With r2SCAN meta-GGA, we obtain for Li3WO3N in I-43m a net moment of 0.00 μB per atom.
With r2SCAN, for the best-conducting or the mean polarisation, we obtain for KPt2P2 in I4/mmm an energy of the lowest plasmon for the best-conducting or the mean polarisation of 14.77 eV.